Ga₂SiTe (P4̄m2), temperature: 600, bands: hse06, carriers: electrons, doping: 19; perturbation theory (r2SCAN); high-frequency dielectric constant used as input to AMSET 12.4
BiAsTe₃ (P2₁/m); perturbation theory (r2SCAN); high-frequency dielectric constant used as input to AMSET 25.1
bismuth orthoborate (P2₁/c); perturbation theory (r2SCAN); high-frequency dielectric constant used as input to AMSET 4.2
CdIn2SnP4 (I-42m), temperature: 300, bands: hse06, carriers: holes, doping: 19; perturbation theory (r2SCAN); high-frequency dielectric constant used as input to AMSET 10.1
Al4GeSb2Te (I-42m); perturbation theory (r2SCAN); high-frequency dielectric constant used as input to AMSET 10.1
lead magnesium oxide Pb₂MgO₃ (Pnma); perturbation theory (r2SCAN); high-frequency dielectric constant used as input to AMSET 5.4
Ga₃O₃(AsO₄) (R3m); perturbation theory (r2SCAN); high-frequency dielectric constant used as input to AMSET 3.5
Mg₃SeS₂ (Cc); perturbation theory (r2SCAN); high-frequency dielectric constant used as input to AMSET 3.9
Mg3HgTe4 (I-42m), temperature: 600, bands: hse06, carriers: holes, doping: 19; perturbation theory (r2SCAN); high-frequency dielectric constant used as input to AMSET 6.1
CsK2Ag3As2 (R-3m); perturbation theory (r2SCAN); high-frequency dielectric constant used as input to AMSET 7.3
cadmium zinc sulfide Cd₂ZnS₃ (Cmc2₁), temperature: 600, bands: hse06, carriers: electrons, doping: 19; perturbation theory (r2SCAN); high-frequency dielectric constant used as input to AMSET 5.4
kesterite Ag2ZnGeS4 (I-4); perturbation theory (r2SCAN); high-frequency dielectric constant used as input to AMSET 6.5